Computed values

cubic MgRhSb (space group F-43m, cubic) was studied in r2SCAN meta-GGA, where its formation energy equals -0.57 eV atom⁻¹. Within r2SCAN meta-GGA, orthorhombic La5Pt2In4 (space group Pbam, orthorhombic) is found to have a formation energy of -0.92 eV atom⁻¹. orthorhombic ScRu2Sn2 (space group Pmmn, orthorhombic) was studied in r2SCAN meta-GGA, where its formation energy equals -0.39 eV atom⁻¹. hexagonal Pu3Cl3F5 (space group P-62m, hexagonal) was studied in r2SCAN meta-GGA, where its formation energy equals -3.40 eV atom⁻¹. Within r2SCAN meta-GGA, trigonal TlGeSbO6 (space group P-31c, trigonal) is found to have a formation energy of -1.44 eV atom⁻¹. Within r2SCAN meta-GGA, tetragonal Ca2NiIr4P3 (space group P-4m2, tetragonal) is found to have a formation energy of -0.82 eV atom⁻¹. Within r2SCAN meta-GGA, orthorhombic ScVB3 (space group Cmcm, orthorhombic) is found to have a formation energy of -0.81 eV atom⁻¹. tetragonal Pd5AgSi (space group P4/mmm, tetragonal) was studied in r2SCAN meta-GGA, where its formation energy equals -0.35 eV atom⁻¹.